[r2SCAN+rVV10 on r2SCAN geometries] added Cu atom in a-La2O3, charge -1, Fermi level at mid-gap, mean over cells' lowest sites (remark: not checked against measurements; a learned potential made the glass; the glass settled further in some cells): solution energy (against bulk Cu) = 2.02 eV, solution energy (against a free Cu atom) = -2.12 eV
[r2SCAN on r2SCAN+rVV10 geometries] hydrogenated a-SiC containing 42 atom % H (Si40C44H60 supercell), one NH3 molecule, at one cell's lowest site, centred 2.8 Å from the nearest atom of the undisturbed glass, closest contact H to H 2.36 Å (remark: not checked against measurements; the glass is a bond-switching model): solution energy (from the free gas, negative if bound) = -0.26 eV
[r2SCAN on r2SCAN+rVV10 geometries] a-SiCN:H with 39 at.% H (modeled as Si36N22C28H54), one CO2 molecule, at one cell's lowest site, centred 1.87 Å from the nearest atom of the undisturbed glass, closest contact O to H 2.57 Å (remark: not checked against measurements; the glass is a bond-switching model; for the intact gas, which may also react with the glass): solution energy (from the free gas, negative if bound) = -0.07 eV
[r2SCAN+rVV10 on r2SCAN geometries] added Sn atom in organosilicate glass (SiCOH), methyl-to-silicon ratio 2:3, charge +1, Fermi level at mid-gap, mean over cells' lowest sites (remark: not checked against measurements; the glass is a bond-switching model): solution energy (against bulk Sn) = 2.34 eV, solution energy (against a free Sn atom) = -1.05 eV
[rev-vdW-DF2 on r2SCAN+rVV10 geometries] amorphous SiO2, one Xe atom, at one cell's lowest site, centred 3.54 Å from the nearest atom of the undisturbed glass, closest contact Xe to O 3.58 Å (remark: not checked against measurements; a learned potential made the glass): solution energy (from the free gas, negative if bound) = -0.43 eV
[HSE06 on r2SCAN geometries] single Ru interstitial in amorphous SiOₓ, x = 1.5, charge 0, mean over cells' lowest sites (remark: not checked against measurements; the glass is a bond-switching model): solution energy (against a free Ru atom) = -4.08 eV
[r2SCAN+rVV10] amorphous-phase ZrO2, one H2 molecule, at one cell's lowest site, centred 2.45 Å from the nearest atom of the undisturbed glass, closest contact H to O 2.38 Å (remark: not checked against measurements; a learned potential made the glass; for the intact gas, which may also react with the glass): solution energy (from the free gas, negative if bound) = 0.08 eV, zero-point correction to the solution energy = 0.14 eV
[PBE0-D3(BJ) on r2SCAN+rVV10 geometries] porous organosilicate glass (SiCOH) with two methyl groups to three Si (modelled as Si27C18O45H54), one Ne atom, at one cell's lowest site, centred 3 Å from the nearest atom of the undisturbed glass, closest contact Ne to H 2.99 Å (remark: not checked against measurements; the glass is a bond-switching model): solution energy (from the free gas, negative if bound) = -0.07 eV
[PBE0-D3(BJ) on r2SCAN+rVV10 geometries] hydrogenated amorphous carbon (a-C:H) with 36% H (modelled as C96H54), one He atom, at one cell's lowest site, centred 2.77 Å from the nearest atom of the undisturbed glass, closest contact He to H 2.77 Å (remark: not checked against measurements; the glass is a bond-switching model): solution energy (from the free gas, negative if bound) = -0.05 eV
[PBEsol on r2SCAN geometries] Zr in P63/mmc, No. 194, substitutional aluminum dopant (remark: not checked against measurements): solution energy (against bulk Al) = -0.87 eV
[r2SCAN+rVV10 on rescaled r2SCAN geometries] Mo in Im-3m, No. 229, vacancy-trapped sulfur, S next to 13 Mo, including the vacancy's formation, S taken from S2 gas (remark: not checked against measurements): solution energy (without zero-point energy) = 0.59 eV, solution energy (with zero-point energy from r2SCAN) = 0.60 eV
[PBE0-D3(BJ) on r2SCAN+rVV10 geometries] hydrogen-free a-SiOC containing 9 at.% carbon (Si42C10O64 cell), one Ar atom, at one cell's lowest site, centred 3.45 Å from the nearest atom of the undisturbed glass, closest contact Ar to O 3.45 Å (remark: not checked against measurements; the glass is a bond-switching model): solution energy (from the free gas, negative if bound) = -0.27 eV
[PBE0-D3(BJ) on r2SCAN+rVV10 geometries] amorphous-phase InGaZnO4, one He atom, at one cell's lowest site, centred 2.27 Å from the nearest atom of the undisturbed glass, closest contact He to Ga 2.31 Å (remark: not checked against measurements; a learned potential made the glass): solution energy (from the free gas, negative if bound) = 0.22 eV
[r2SCAN+rVV10 on rescaled r2SCAN geometries] TiSi2 in Fddd, interstitial F, most stable site, F taken from F2 gas (remark: not checked against measurements): solution energy (without zero-point energy) = -0.22 eV, solution energy (with zero-point energy from r2SCAN) = -0.20 eV
[DFT (r2SCAN)] MoSi2 in I4/mmm, Ge on Mo's site, rich limits set by the pure elements or spontaneous vacancies, ignoring other compounds (remark: not checked against measurements; may not be converged with the cell's size): solution energy (Mo-rich, Ge from bulk Ge) = 6.28 eV, solution energy (Si-rich, Ge from bulk Ge) = 4.87 eV
[RPBE on rescaled r2SCAN geometries] RhAl in Pm-3m, No. 221, V_Al–B complex, B next to 4 Rh and 1 Al, including the vacancy's formation, B taken from α-rhombohedral B, removed Al referred to the pure element (remark: not checked against measurements): solution energy (without zero-point energy) = 2.96 eV
[r2SCAN+rVV10] SiBCN (amorphous, 8 at% H, model formula Si28B24N54C8H10), one Ne atom, at one cell's lowest site, centred 2.47 Å from the nearest atom of the undisturbed glass, closest contact Ne to H 2.49 Å (remark: not checked against measurements; the glass is a bond-switching model): solution energy (from the free gas, negative if bound) = -0.16 eV, zero-point correction to the solution energy = 0.01 eV
[RPBE on r2SCAN geometries] TaN in P-6m2, No. 187, substitutional tungsten on the tantalum site, rich limits set by the pure elements or spontaneous vacancies, ignoring other compounds (remark: not checked against measurements): solution energy (Ta-rich, W from bulk W) = 1.62 eV, solution energy (N-rich, W from bulk W) = -0.27 eV
[DD-PBE0 on r2SCAN geometries] an extra Cd atom in fluorosilicate glass (SiOF) with 7% F, charge +2, Fermi level at mid-gap, mean over cells' lowest sites (remark: not checked against measurements; the glass is a bond-switching model): solution energy (against a free Cd atom) = 0.76 eV
[RPBE on r2SCAN geometries] NiAl in Pm-3m, Zr on Ni's site, rich limits set by the pure elements or spontaneous vacancies, ignoring other compounds (remark: not checked against measurements): solution energy (Ni-rich, Zr from bulk Zr) = 2.64 eV, solution energy (Al-rich, Zr from bulk Zr) = 1.60 eV
[DFT (r2SCAN)] Ta2C in P-3m1, No. 164, ruthenium interstitial (remark: not checked against measurements; a lower, disordered structure isn't counted): solution energy (against bulk Ru) = 6.64 eV
[optB86b-vdW on r2SCAN geometries] Al3Sc in Pm-3m, No. 221, substitutional magnesium on the scandium site (remark: not checked against measurements): solution energy (against bulk Mg and bulk Sc) = 2.23 eV
[DFT (r2SCAN)] CoSi2 in Fm-3m, Mn on Si's site (remark: not checked against measurements): solution energy (against bulk Mn and bulk Si) = 0.80 eV
[DFT (r2SCAN)] K dissolved interstitially in a-SiCN:H with 21% H, charge +1, Fermi level at mid-gap, mean over cells' lowest sites (remark: not checked against measurements; the glass is a bond-switching model; the guest binds to a flaw of the glass in some cells; the glass settled further in some cells): solution energy (against bulk K) = -1.09 eV, solution energy (against a free K atom) = -1.94 eV